Calculated properties

Task: estimate the Boltzmann equation in r2SCAN+rVV10, with Pb's mass set to 15 result for PbCu₂CdTe₃S (Cm) (temperature: 300, mass of: Pb, mass: 15.0) (remark: without scattering by electrons).
Answer: b-axis lattice thermal conductivity at 300 K (BTE, r2SCAN) with the atomic mass of one element changed 3.65 W/(m·K) and lattice thermal conductivity along the c axis at 300 K (BTE, r2SCAN, one element's mass modified) 2.80 W/(m·K)

Q: What does HSE give for Ba5OS4 (R-3m)?
A: The computed minimum direct energy gap is 3.19 eV.